First-principles data

zinc blende ZnS / PET-OMat-S (machine-learned potential) / relative energy vs. the P63mc polymorph: -0.13 meV atom⁻¹